Calculated properties

elementary step H2O2* → 2OH* on the Rh(111) surface
functional: harmonic transition-state theory on rev-vdW-DF2
remark: this method missed its lab check on barriers; the saddle is mainly another motion than the bond's breaking
log10(kf/s⁻¹) at 200 °C: 12.0
log10(kf/s⁻¹) at 300 °C: 12.1
log10(kf/s⁻¹) at 400 °C: 12.1
base-10 logarithm of the per-site reverse rate constant in s⁻¹ at 300 °C and unit coverages: -12.0
log10 of the reaction probability per incident gas molecule at 300 °C: 0.0

CH3N* → CH3* + N* step on the Ni-terminated δ-Ni2Si(100) slab (axes b < a < c)
functional: harmonic transition-state theory on optB88-vdW//rev-vdW-DF2
remark: the same calculation in rev-vdW-DF2 missed its lab check on barriers
log10(kf/s⁻¹) at 200 °C: -1.8
log10(kf/s⁻¹) at 300 °C: 0.9
log10(kf/s⁻¹) at 400 °C: 2.7
base-10 logarithm of the per-site reverse rate constant in s⁻¹ at 300 °C and unit coverages: 4.1